[HSE06 on r2SCAN geometries] amorphous InGaZnO4, In atom (bonded to 6 O; 3.99 Å from the defect) at an O vacancy (charge 0; the missing O was bonded to 2 In and 2 Zn; nearest metals In at 1.4 Å, Zn at 1.8 Å, In at 2.4 Å, Zn at 2.8 Å and In at 3.8 Å) (remark: such values missed their lab check, which had only other elements; a learned potential made the glass): QCC C_Q for In-115 = -184 MHz
[TASK on r2SCAN+rVV10 geometries] hexagonal MoTe2 (2H, P63/mmc) with 12.5% Ta occupancy of the Mo site (1.6×10²¹ Ta atoms/cm³), bulk layered crystal, periodic array of neutral dopants, at the undoped r2SCAN+rVV10 lattice, no spin-orbit coupling (remark: the same calculation in HSE06 missed its lab check; the sampled k-points may miss some valleys): increase in the absorption threshold energy on adding the same number of holes to the undoped host in jellium = 0.212 eV, optical mass m_opt with the acceptors replaced by host atoms and jellium at the same hole count = 1.29 m_0, unscreened plasma energy of the undoped host at the same hole concentration with a jellium background = 1.32 eV
[r2SCAN+rVV10] polar orthorhombic (Pca21) Hf0.5Zr0.5O2 with Eu on 18.8% of the cation sites and compensating vacancies on 4.69% of the O sites, stress-free, one quasi-random Hf13Zr13Eu6O61 cell (remark: the polar phase is strongly distorted; a more distorted form of the stress-free polar phase is lower): effective coordination number around Eu = 6.7, average bond length of Eu = 2.327 Å, effective coordination number around Hf = 6.5, average bond length of Hf = 2.124 Å, effective coordination number around Zr = 6.3, average bond length of Zr = 2.136 Å
[transition-state theory with Eckart tunneling on PBE0-D3(BJ)//ωB97X-D3(BJ)] the gas-phase addition MoO2Br2 + NH3 → MoO(NH2)(OH)Br2 (remark: not checked against measurements; may be far slower at low pressure): log10 rate constant (cm3 molecule-1 s-1, 100 °C, high-P limit) = -25.9, log10 rate constant (cm3 molecule-1 s-1, 200 °C, high-P limit) = -23.3, log10 rate constant (cm3 molecule-1 s-1, 300 °C, high-P limit) = -21.6, log10 rate constant (cm3 molecule-1 s-1, 400 °C, high-P limit) = -20.4
[HSE06 (partly with r2SCAN force constants) + T-matrix and Boltzmann transport] zinc-blende GeSi in F-43m, interstitial H, ordered model, charge +1, no free-carrier scattering, 1e20 defects/cm³ (remark: the same calculation in r2SCAN missed its lab check on dopants that give free carriers; the real, disordered material conducts heat much less well; rough, as an atom is too loosely held to be harmonic): ⟨τ_ph-def⁻¹⟩ at 0.5 THz = 0.0019 ns⁻¹, ⟨τ_ph-def⁻¹⟩ at 1 THz = 0.033 ns⁻¹, ⟨τ_ph-def⁻¹⟩ at 1.5 THz = 0.28 ns⁻¹, ⟨τ_ph-def⁻¹⟩ at 2 THz = 9.6 ns⁻¹, ⟨τ_ph-def⁻¹⟩ at 3 THz = 48 ns⁻¹, ⟨τ_ph-def⁻¹⟩ at 4 THz = 17 ns⁻¹
[ωB97M-V//ωB97X-D3(BJ)] gaseous Co(tmeda), name: (tetramethylethylenediamine)cobalt: proportion of Co 3d character in the extra electron's orbital at the fragmented anion geometry = 98 %, excess-electron orbital RMS radius, dissociated anion = 0.8 Å
[PBEsol ΔSCF on r2SCAN+rVV10 geometries] NH2- and NH-covered beta-phase Si3N4(0001) (6.0 and 6.0 per nm², respectively), N atom (in C6H20N4Ta; bonded to 2 C and Ta; one of 3 alike) of the adsorbed product of the step N-Ta(NMe2)4* + NH3 → N-Ta(NH2)(NMe2)3* + HNMe2 (earlier: Ta(NMe2)5 binds at N-H and loses NMe2 as HNMe2), coverage 0.67 per nm² (remark: its lab check passed, but had no case like this; the product may have lower forms): N 1s core ionization energy (relative to the vacuum level of the surface with no adsorbate, calibrated using one experimental peak) = 402.16 eV, N 1s binding energy shift relative to the substrate peak = 1.61 eV
[DLPNO-CCSD(T)/CBS//B3LYP-D4 plus ωB97M-V/SMD solvation] the aqueous cleavage of the Si-O bond of SiF3-OSiH3 (a cluster model of SiO2) by water (helped by H3PO4), 3 further explicit waters, etchant at 1 mol/L, associative path (remark: this method missed its lab check; in ωB97M-V/SMD it lies below a neighboring minimum, so is no barrier from that side): Gibbs energy ΔG of transition state 2 (transfer of hydrogen) relative to the infinitely separated reactants at 25 °C = 33.2 kJ/mol, Gibbs free energy of TS3 (H transfer) relative to the separated reactants at 25 °C = 41.4 kJ/mol
[DD-PBE0 + transition-state theory with r2SCAN prefactors] an interstitial H2 molecule in amorphous In-Ga oxide (In:Ga = 1:5), mean over sites beside voids (remark: a learned potential made the glass; not checked against measurements): log10 of the lowest-barrier hop rate per second, H2 → H on metal + hydroxyl, charge 0, 100 °C = 1.3, log10 of the lowest-barrier hop rate per second, H2 → H on metal + hydroxyl, charge 0, 250 °C = 4.4, log10 of the lowest-barrier hop rate per second, H2 → H on metal + hydroxyl, charge 0, 400 °C = 6.1
[r2SCAN+rVV10] (2×1)-reconstructed Si(100) surface with one Si–OH and one Si–H per dimer, all Si–OH on the same side of the row, Hf atom (in C12H33HfN4; bonded to 4 N, and to O of the surface) of reacted Hf(NEtMe)4 (turned into C12H33HfN4 (with H from the slab, on O)), coverage 0.42 per nm² (remark: other products may be lower): distance from Hf to its nearest bonded N neighbour = 2.01 Å, max. Hf-N bond distance = 2.41 Å, adsorbate–substrate bond distance d(Hf–O) = 2.06 Å, height relative to the topmost heavy atom of the surface before adsorption = 2.1 Å
[r2SCAN+rVV10] bare W(110), reaction HfCl4 → HfCl3* + Cl* at a full inhibitor layer of methanesulfonic acid (bound by MeSO3H → CH3SO3* + ½ H2; 6.1 per nm²), 1.48 nm² cell (remark: not checked against measurements; an inhibitor lifts off the surface, over an unknown barrier; from a constrained structure, not a true saddle; includes a rearrangement of the surface; the inhibitors move aside, over an unknown barrier): ΔE‡ relative to the separated reactants = -0.50 eV, transition-state energy relative to the adsorbed state = 0.60 eV, transition-state energy difference between the inhibited and uninhibited surfaces (inhibited − uninhibited, each at its best site) = 2.52 eV
[rev-vdW-DF2] cyclo[CH2CH2CH2CH2CH2]_ads → cyclo[CH2CH2CH2CH2CH]_ads + H_ads at the molybdenum (321) surface: length of the breaking C-H bond in the transition state = 1.42 Å, absolute value of the transition-state imaginary frequency, frozen slab = 792 cm⁻¹, net atomic Bader charges summed over the adsorbate in the transition state = -0.32 e, ΔZPE‡ (forward) = -0.19 eV
[RPBE//r2SCAN+rVV10] (110)-oriented rutile TiO2 with a bare surface, reaction Ti(CH3COO)4* + 4 H* (on O) → Ti vacancy holding 4 H + Ti(CH3COO)4(g) at a top Ti atom (originally bonded to 5 O), 1.15 nm² cell (remark: not checked against measurements; a state may be metastable; crowded by its periodic images; sensitive to the slab's thickness): E_des of the etch product = -0.08 eV
[scalar-relativistic ωB97M-V] lithium–vanadium neutral-atom pair in isolation, lowest electronic state found, head-on collision, by centre-of-mass energy (remark: not checked against measurements): classical turning point at 1000 eV = 0.2555 Å, classical turning point at 3000 eV = 0.1415 Å
[HSE06 on r2SCAN+rVV10 geometries] wurtzite-type AlN, (0001) film at +1% biaxial strain, uniform polarization reversal through the layered hexagonal structure: calculated band-gap energy (at the transition state) = 4.97 eV
[HSE06 on r2SCAN+rVV10 geometries] polar o-phase (Pca21) HfO2 (001) film with 6 layers of metal ions and vacuum on both sides, polar axis c, with 1 HCl taken up on each face per 26 Å² cell, faces named by its polarization as cut (remark: not checked against measurements; the film left that phase as it relaxed, and what it became depends on the search): surface excess energy per unit area relative to the parent crystal and gaseous HCl at 0 K, averaged over both sides = 0.266 J/m2, relative energy ΔE taking the bulk m-phase (P21/c) and isolated HCl at 0 K as zero = 145.0 meV per cation
[r2SCAN on HSE06 geometries] zinc blende GaAs, vacancy–N complex (VAs–NAs), charge 0, spin 1/2, about C1 symmetry, nucleus: As with 4 Ga at 2.43 to 2.56 Å, 2.56 Å from the atom with the most spin (remark: this charge is never the stable one): arsenic-75 quadrupolar coupling constant C_Q = 24.8 MHz, Voronoi spin population of the atom = 0.069 electrons
[r2SCAN ΔSCF on r2SCAN+rVV10 geometries] clean (010) face of orthorhombic NiSi (Pnma, shortest axis b), Cl atom (bonded to Si, and to Ni of the surface; one of 2 alike) of intact adsorbed SiMeCl3, coverage 0.89 per nm² (remark: not checked against measurements; the thin slab distorts; the surface is metastable, as it has a lower form; at best metastable, as a reacted form is lower): core-level Cl 2p3/2 binding-energy shift (relative to Cl bonded to Si in gaseous SiMeCl3, after adding the adsorbate-free surface's work function) = -3.13 eV, initial-state part of the Cl 2p3/2 shift (relative to Cl bonded to Si in gaseous SiMeCl3, after adding the adsorbate-free surface's work function) = -0.26 eV, final-state (screening) part of the Cl 2p3/2 shift (relative to Cl bonded to Si in gaseous SiMeCl3, after adding the adsorbate-free surface's work function) = -2.87 eV
[scalar-relativistic r2SCAN] cesium–hafnium neutral-atom pair in isolation, lowest electronic state found, the interaction energy over the bare nuclei's repulsion (remark: not checked against measurements; lacks spin-orbit coupling, which matters here): screening function χ at an internuclear separation of 2 Å = 0.000239, screening function χ at an internuclear separation of 2.2 Å = 0.000116, screening function χ at an internuclear separation of 2.4 Å = 4.83e-05, screening function χ at an internuclear separation of 2.6 Å = 1.03e-05, screening function χ at an internuclear separation of 2.8 Å = -1.22e-05, screening function χ at an internuclear separation of 3 Å = -2.56e-05
[ωB97M-V//ωB97X-D3(BJ)] gas-phase dissociative electron attachment e⁻ + MoO(acac) → Mo(acac) + O⁻, acac: acetylacetonato (remark: not checked against measurements; a ground state's spin is unsure): thermochemical threshold at 0 K = 5.66 eV
[RPBE ΔSCF on r2SCAN+rVV10 geometries] bare Ru(0001) surface, surface Ru atom (bonded to 9 Ru, and to N and Al of the adsorbate; 0.1 Å above the adsorbate-free surface's top heavy atom; one of 3 alike) beside intact adsorbed Al(NMe2)3, coverage 0.99 per nm² (remark: its lab check passed, but had no case like this): Ru 3d5/2 core-electron binding energy (CEBE) from E_F on a scale anchored to one measured line = 279.79 eV, Ru 3d5/2 binding energy shift relative to the substrate peak = -0.21 eV
[ωB97M-V//ωB97X-D3(BJ)] the gas-phase dissociative ionization e⁻ + InCl3(AsH3) → InCl2(AsH3)⁺ + Cl + 2 e⁻ (remark: not checked against measurements): thermochemical threshold at 0 K = 10.93 eV
[r2SCAN+rVV10] O_3≡Si• defect near the interface of SiO2 on the polar faces of 4H-SiC, 4.6 Å into the amorphous SiO2 from interface 1, the Si face, (0001), of 4H-SiC against SiO2, total charge 0, reaction: Si-H + H2O → Si-OH + H2 (remark: one path at one site in one model; not checked against measurements): E_IS − [E(neutral passivated site) + E(H2O, gas)] = -0.50 eV, transition-state energy E_TS referenced to the isolated neutral passivated dangling bond and H2O(g) = 1.33 eV, energy of the reaction end point, taking the isolated charge-neutral passivated site plus H2O(g) as zero = -1.24 eV
[rev-vdW-DF2//r2SCAN+rVV10] (0001) surface of fluorinated α-Al2O3, 15.3 F atoms/nm², reaction Al* + 3 F* + NMe3(g) → Al vacancy + AlF3(NMe3)(g) at a top Al atom (originally bonded to 3 O and 3 F), 1.37 nm² cell (remark: not checked against measurements): overall reaction energy per atom removed = 2.11 eV
[ωB97X-D3(BJ)] gaseous YH2(OH)⁺, doublet, rearranged, cation of: dihydrido(hydroxo)yttrium: zero-point energy = 0.711 eV, lowest harmonic vibrational frequency = 151 cm⁻¹, highest harmonic frequency = 4281 cm⁻¹
[DFT-HSE06] tetragonal P42/nmc Hf0.5Zr0.5O2 with Co substituting 9.38% of the cation sites and charge-compensating vacancies on 4.69% of the O sites, stress-free, one quasi-random Zr15Hf14Co3O61 cell (remark: not checked against measurements; the tetragonal cell is distorted, and is tetragonal only on average): min(a_pc, b_pc, c_pc) = 5.069 Å, intermediate pseudocubic lattice constant = 5.077 Å, long-axis lattice parameter of the pseudocubic cell = 5.156 Å
[ωB97M-V/SMD//B3LYP-D4] the aqueous cleavage of the Si-O bond of Si(CH3)(OH)2-OSi(OH)3 (a cluster model of a low-k organosilicate) by F⁻, 3 further explicit waters, etchant at 1 mol/L, associative path (remark: this method missed its lab check): G(reactant complex) − G(separated reactants) at 25 °C = 3.0 kJ/mol, Gibbs energy of activation Δ‡G for TS1 measured from the isolated reactants (formation of the Si-F bond, 25 °C) = 45.9 kJ/mol, relative Gibbs energy of the intermediate adduct (25 °C, separated reactants taken as zero) = 33.6 kJ/mol, ΔG of TS2 vs. separated reactants (Si–O cleavage, 25 °C) = 59.8 kJ/mol, ΔG_PC relative to isolated reactants (T = 25 °C) = 36.9 kJ/mol
[DFT-r2SCAN] nitrogen-decorated oxygen vacancy close to the a-Al2O3/bixbyite-In2O3(001) interface, 1.2 Å into the amorphous Al2O3 from interface 1 (remark: one site in one model; shallow levels aren't counted): ground-state defect charge q for ε_F at the valence-band maximum of In2O3 (bixbyite) = 3 e, stable defect charge at E_F − E_VBM = E_g in bixbyite In2O3 = 0.00 e
[ωB97M-V//ωB97X-D3(BJ)] gaseous SiMeF3, name: trifluoro(methyl)silane (remark: not checked against measurements): first vertical ionization energy = 13.10 eV, AIE = 11.70 eV
[r2SCAN+rVV10] O2 adsorbed on the clean Cu(100) surface, coverage 0.99 per nm², intact: sum of the net atomic Bader charges over the adsorbate = -1.16 e, work function change upon adsorption = 0.38 eV, absolute Hirshfeld spin moment of the adsorbate = 0.00 Bohr magnetons
[vdW-DF2] acetylacetone (enol) adsorbed on bare cubic TaN(100), distorted, coverage 0.65 per nm², reacted: split into C5H7O (on Ta) and OH (on Ta), 1 C-O bond opened (remark: the same calculation in r2SCAN+rVV10 missed its lab check; the thin slab distorts; the surface is metastable, as it has a lower form; other products may be lower): ΔE_ads, reactive, from the gas phase (exothermic < 0) = -3.79 eV
[DFT (LDA)] monoclinic (P21/c) HfO2 with Al on 6.25% of the cation sites, compensating vacancies on 1.56% of the O sites and uncompensated vacancies on 1.56% of the O sites, stress-free, one quasi-random Hf30Al2O62 cell (remark: not checked against measurements): min(a_pc, b_pc, c_pc) = 5.042 Å, intermediate pseudocubic lattice constant = 5.098 Å, long-axis lattice parameter of the pseudocubic cell = 5.208 Å